According to r2SCAN, Mg$_{6}$YTi (space group P4/mmm, no. 123) has a mean density of states in a window of roughly ±0.4 eV centred on E$_{F}$ of 0.623 states/eV per atom, a spin polarization P close to the Fermi level of -2.15 % and a maximum site-projected spin moment of 1.724 μB.
According to r2SCAN, Ta$_{3}$NbS$_{8}$ (space group Immm, no. 71) (remark: doubtful: the cell and its end members may not have kept one structure) has an enthalpy of mixing ΔH$_{mix}$ from the P42/mnm end members NbS$_{2}$ and TaS$_{2}$ of -3.213 meV/atom.
At the PBEsol level, a (010)-oriented slab of OsTe$_{2}$ (about 13 Å thick, with Se for the outermost Te) shows an E$_{vac}$ − E$_{VBM}$ of 4.88 eV.
At the r2SCAN level, a neutral Ni vacancy (4-fold site) in Sr$_{2}$RhNi$_{3}$Sb$_{4}$ (space group P$\bar{4}$m2, no. 115) (30-atom cell, from the pure elements) shows an E$_{f}$ of 0.17 eV.
According to OFR2, Zr substituting for Hf in Sc$_{3}$HfPd$_{4}$ (space group R$\bar{3}$m, no. 166) (1 in 4) (remark: doubtful: it includes the strain energy of another functional's geometry) has a substitution energy of 0.13 eV.
According to r2SCAN, the (11-20) surface of BaCuZn2 (space group R-3m) (6.4 Å film) has a calculated VBM–CBM gap of 0.00 eV.
At the PBEsol level, the (010) BeZnS$_{2}$ surface (space group Pmn2$_{1}$, no. 31) (14.5 Å film) shows an E$_{vac}$ − E$_{VBM}$ of 5.98 eV.
According to HSE06, In substituting for Hg (site 1 of 2) in Hg2Zn4S5Se (space group P3m1) (1 in 6) (remark: doubtful) has a substitution energy of 0.20 eV.
At the MS-B86bl level, Al substituting for Sn (next to 3 Si and 1 Sn) in Sn$_{3}$Ge$_{2}$Si$_{7}$ (space group Cm, no. 8) (11.1% Al) shows a mean density of states in a window of roughly ±0.4 eV centred on E$_{F}$ of 0.057 states/eV per atom.
At the SevenNet-l3i5 (machine-learned potential) level, the (110) surface of CaBiO2I (space group Cmcm) (20.9 Å film) shows a specific surface energy of 0.54 J/m².
According to r2SCAN+D3(BJ)-ATM, a 2D slab of CdI$_{2}$ (space group R$\bar{3}$m, no. 166) (3 layers) has a CBM effective mass of 0.49 m₀.
According to r2SCAN+D3(BJ), SrCu$_{3}$ (space group C2/m, no. 12) has a mean density of states in a window of roughly ±0.4 eV centred on E$_{F}$ of 0.429 states/eV per atom.
According to SG4, MgCd$_{2}$Y$_{4}$Ag (space group I4mm, no. 107) (remark: doubtful: it includes the strain energy of another functional's geometry) has an enthalpy of mixing ΔH$_{mix}$ from the P4/mmm end members Mg$_{3}$Y$_{4}$Ag and Cd$_{3}$Y$_{4}$Ag of -0.164 meV/atom.
At the PBEsol level, a (10$\bar{1}$1)-oriented slab of SrO (about 15 Å thick, with Se for the outermost O) shows an average nearest-neighbor distance of 2.481 Å, an out-of-plane distance between the outermost atoms of 15.60 Å and a distance from a substituted site to the nearest host atom in the film of 2.785 Å.
According to HSE06, a neutral Se-on-Pd antisite in Ba4PdSeI2 (space group P2/m) (32-atom cell, from the pure elements) (remark: doubtful: it includes the strain energy of another functional's geometry) has an E$_{f}$ of -3.01 eV.
At the HSE06 level, As substituting for Te (site 1 of 4) in MgCd$_{7}$Te$_{8}$ (space group Fmm2, no. 42) (1 in 24) shows a substitution energy of 1.96 eV.
According to PBEsol, a neutral Zn vacancy (site 1 of 2) in CdZn$_{3}$Se$_{4}$ (space group Pmm2, no. 25) (32-atom cell, from the pure elements) has an E$_{f}$ of 3.21 eV.
At the PET-OMAD-S (machine-learned potential) level, Al substituting for Sn (site 1 of 3) in La$_{2}$Pd$_{3}$ZnSn$_{4}$ (space group C222, no. 21) (1 in 12) shows a substitution energy of -0.21 eV.
At the rev-vdW-DF2 level, the (100) surface of orthorhombic NiGe (space group Pnma) (10.6 Å film) shows a mean density of states in a window of roughly ±0.2 eV centred on E$_{F}$ of 0.454 states/eV per atom.
According to PBEsol0, FeGa$_{3}$ (space group P4$_{2}$/mnm, no. 136) has a calculated widest band gap in the vicinity of the Fermi level of 1.538 eV and a calculated occupied-unoccupied gap of 1.538 eV.
At the MS-B86bl level, Hf$_{2}$Zr$_{3}$Se$_{10}$ (space group P$\bar{1}$, no. 2) shows a calculated widest band gap in the vicinity of the Fermi level of 0.554 eV and a calculated occupied-unoccupied gap of 0.554 eV.
At the optB88-vdW level, I substituting for Te in Y$_{4}$GeBi$_{2}$Te (space group P2/m, no. 10) (1 in 4) (remark: doubtful: it includes the strain energy of another functional's geometry) shows a substitution energy of 0.66 eV.
According to BEEF-vdW, a neutral H interstitial in FeNi2 (space group P-62m) (27-atom cell) has a mean density of states in a window of roughly ±0.4 eV centred on E$_{F}$ of 0.904 states/eV per atom, a spin polarization P close to the Fermi level of -51.59 %, a net spin magnetization integrated over the cell of 34.62 μB and a maximum site-projected spin moment of 2.724 μB.
At the PET-OMat-S (machine-learned potential) level, Ba$_{4}$CaTe$_{5}$ (space group R$\bar{3}$m, no. 166) shows a bulk modulus K of 29 GPa.